{"formula": "(102)-oriented OPrSbZn surface", "sg": "P4/nmm", "case": "terminated by ZnO over Sb, from the bulk band edges", "xc": "hybrid DFT (HSE06)", "remark": "4f levels left out", "IP [eV]": 3.9}
{"formula": "MgAs2", "sg": "I4122", "case": "(211) surface, ending in half a plane of As over MgAs, from the bulk band edges", "xc": "hybrid DFT (HSE06)", "IP [eV]": 5.3}
{"formula": "(110)-oriented half-Heusler AsCdLi surface", "case": "terminated by AsCdLi over AsCdLi, from the bulk band edges", "xc": "hybrid DFT (HSE06)", "IP [eV]": 4.5}
{"formula": "(112̄0)-oriented Cu₃SeTe₃V surface", "sg": "R3m", "case": "terminated by a half-occupied layer of Cu₂Te₂ over CuVTeSe, from the bulk band edges", "xc": "hybrid DFT (HSE06)", "IP [eV]": 4.7}